Within ωB97M-V//r2SCAN+rVV10, Si2H6 adsorbed at the a-HfO2 surface with an F density of 6.7 per nm² (intact molecule, surface coverage 0.84 nm^-2) (remark: not checked against measurements; one small patch, and a learned potential made the glass; the surface is metastable, as it has a lower form) is found to have an E_ads (negative for stable adsorption) of -0.70 eV.
Within rev-vdW-DF2, Al(CH3CH(CH2)CH3)2(Me-amd)* on Al–Ru-terminated RuAl(110) (Me-amd: N,N'-dimethylacetamidinate) (remark: this method missed its lab check) is found to have an adsorption energy (negative values indicate binding) of -2.63 eV and a formation energy referenced to solid Al and gas-phase CH4, NH3 and H2 of 5.81 eV.
CO2 adsorbate on the (110) face of fluorinated rutile SnO2, 4.7 terminal F/nm² and 4.7 bridging F/nm² (intact molecule, surface coverage 0.78 nm^-2) was studied in r2SCAN+rVV10 in VASP (remark: not checked against measurements; depends on the slab's thickness), where its E_ads (negative for stable adsorption) equals -0.34 eV.
Within HSE06-D3//r2SCAN+rVV10, aniline adsorbed on hydroxylated MgO(111), with 13.1 bridging OH per nm² (intact molecule, surface coverage 1.09 nm^-2) (remark: not checked against measurements) is found to have an E_ads (negative for stable adsorption) of -0.71 eV.
Within optB88-vdW//rev-vdW-DF2, Si2Cl6 adsorbed on (100)-oriented, Co/Si-terminated CoSi after prior adsorption of 3.4 CO per nm² (supercell area of 1.17 nm²) (remark: the same calculation in rev-vdW-DF2 missed its lab check on clean surfaces) is found to have an adsorption energy (negative values indicate binding) of -1.22 eV.
CH3Cl on the Al-terminated (100) surface of NiAl was studied in RPBE//rev-vdW-DF2 (remark: the same calculation in rev-vdW-DF2 missed its lab check), where its adsorption energy (negative values indicate binding) equals -0.01 eV and its formation energy taking CH4(g), HCl(g) and H2(g) as reference states equals 0.92 eV.
Within optB88-vdW//rev-vdW-DF2, WCl6 adsorbed at 4.8 CH3 nm⁻² precoverage on the Si-terminated tetragonal WSi2(112) surface (supercell area of 1.24 nm²) (remark: the same calculation in rev-vdW-DF2 missed its lab check on clean surfaces; includes a transfer of charge that depends on the cell, and is probably overstated) is found to have an adsorption energy (negative values indicate binding) of -1.17 eV.
AlH3(N(CH3)3) adsorbed on Al/Co-terminated CoAl(110) precovered with 6.6 CO per nm² (0.91 nm² cell) was studied in rev-vdW-DF2 (remark: this method missed its lab check on clean surfaces), where its adsorption energy (negative values indicate binding) equals -2.97 eV.
SiBr3N(CH3)2 adsorbed on Si-terminated HfSi(210) (axes b < c < a) was studied in RPBE//rev-vdW-DF2 (remark: the same calculation in rev-vdW-DF2 missed its lab check), where its adsorption energy (negative values indicate binding) equals 0.17 eV and its ΔE_f (references: CH4(g), NH3(g), SiH4(g), HBr(g), H2(g)) equals 0.09 eV.
(CH3)3CNH2 adsorbate on Ru(0001) with a preadsorbed Me-amd density of 3.1 nm⁻² (1.59 nm² cell, Me-amd: N,N'-dimethylacetamidinate) was studied in rev-vdW-DF2 (remark: this method missed its lab check on clean surfaces), where its adsorption energy (negative values indicate binding) equals -0.36 eV.
Within r2SCAN+rVV10//rev-vdW-DF2, CH3 adsorbed on Ir(211) precovered with 1.6 (MeCp) per nm² (1.82 nm² cell) (remark: the same calculation in rev-vdW-DF2 missed its lab check on clean surfaces) is found to have an adsorption energy (negative values indicate binding) of -2.62 eV.
Within r2SCAN+rVV10, SiMe3(NMe2) adsorbed on Si(111), with one F on each top Si atom (intact molecule, surface coverage 0.87 nm^-2) (remark: not checked against measurements; the gap nearly closes, so it's sensitive to the cell and method; an idealized termination) is found to have an E_ads (negative for stable adsorption) of -0.38 eV.
Within RPBE//rev-vdW-DF2, a Si2Cl6 adsorbate on Si-terminated CoSi2(111) bearing 5.4 Co atoms nm⁻² (supercell area of 1.12 nm²) (remark: the same calculation in rev-vdW-DF2 missed its lab check on clean surfaces) is found to have an adsorption energy (negative values indicate binding) of 0.33 eV.
O3 adsorbed on a bare amorphous Al2O3 slab (intact molecule, surface coverage 0.90 nm^-2) was studied in RPBE-D3//r2SCAN+rVV10 (remark: not checked against measurements; one small patch, and a learned potential made the glass), where its E_ads (negative for stable adsorption) equals -0.83 eV.
SiF3CH3 on the Ni/Si-terminated NiSi(010) surface (b < a < c setting) was studied in rev-vdW-DF2 (remark: this method missed its lab check), where its adsorption energy (negative values indicate binding) equals -0.27 eV and its formation energy referenced to gas-phase CH4, SiH4, HF and H2 equals -4.13 eV.
W(CO)6 adsorbed on the hydroxylated (0001) surface of wurtzite ZnO with 5.6 bridging OH per nm² (intact molecule, surface coverage 0.92 nm^-2) was studied in rev-vdW-DF2//r2SCAN+rVV10 (remark: not checked against measurements; the slab has an unscreened polarization field; a bond of the surface opens), where its E_ads (negative for stable adsorption) equals -1.07 eV.
SiCl2F2 on the Si/Ti-terminated (0001) surface of Ti5Si3 was studied in RPBE//rev-vdW-DF2 (remark: the same calculation in rev-vdW-DF2 missed its lab check; the program warned about an electronic state), where its adsorption energy (negative values indicate binding) equals -0.97 eV and its formation energy referenced to gas-phase HF, SiH4, HCl and H2 equals -4.65 eV.
Within ωB97M-V//r2SCAN+rVV10, pyridine adsorbed on 4H-SiC(000-1), with one H on each top C atom (intact molecule, surface coverage 1.02 nm^-2) (remark: not checked against measurements) is found to have an E_ads (negative for stable adsorption) of -0.49 eV.
Within RPBE//rev-vdW-DF2, CO-precovered Rh(111) (7.9 CO per nm²) with adsorbed RhH(CO)4 (supercell area of 1.01 nm²) (remark: the same calculation in rev-vdW-DF2 missed its lab check on clean surfaces; a bond is so stretched that an adsorbate may be little more than its pieces; a ligand is bound by another atom than usual; a pose with a barely broken bond is lower; an adsorbed state may be short-lived) is found to have an adsorption energy (negative values indicate binding) of 0.07 eV.
Within optB88-vdW//rev-vdW-DF2, adsorbed SiH2Cl2 on the silicon-terminated (10-12) surface of NbSi2 already bearing 7.8 CH3 per square nanometer (supercell area of 1.53 nm²) (remark: the same calculation in rev-vdW-DF2 missed its lab check on clean surfaces; the surface itself rearranges; it may split as it lands; may include a further rebuilding of the surface) is found to have an adsorption energy (negative values indicate binding) of -0.46 eV.
Al(iPr-amd)Cl2 adsorbed on Al/Cu-terminated θ-CuAl2(101) (iPr-amd: N,N'-diisopropylacetamidinate) was studied in RPBE//rev-vdW-DF2 (remark: the same calculation in rev-vdW-DF2 missed its lab check), where its adsorption energy (negative values indicate binding) equals 0.77 eV and its ΔE_f (vs. Al(s), CH4(g), NH3(g), HCl(g), H2(g)) equals 5.72 eV.
Within RPBE//rev-vdW-DF2, Mo(N(CH3)2)4 adsorbed on Mo(110) precovered with 9.1 CO per nm² (supercell area of 1.75 nm²) (remark: the same calculation in rev-vdW-DF2 missed its lab check on clean surfaces) is found to have an adsorption energy (negative values indicate binding) of -0.08 eV.
Within ωB97M-V//r2SCAN+rVV10, OH adsorbed on GaN(10-10), with one OH on each top Ga and one H on each top N (coverage 1.01 per nm², intact) (remark: not checked against measurements; at best metastable, as a reacted form is lower in r2SCAN+rVV10) is found to have an E_ads (negative for stable adsorption) of -0.47 eV.
Al(CH3)2Cl adsorbed on Al-terminated Al3Ta(110) precovered with 17.2 Al per nm² (1.4 nm² cell) was studied in optB88-vdW//rev-vdW-DF2 (remark: the same calculation in rev-vdW-DF2 missed its lab check on clean surfaces), where its adsorption energy (negative values indicate binding) equals -1.02 eV and its shift in adsorption energy vs. the clean surface (positive if weaker) equals 0.46 eV.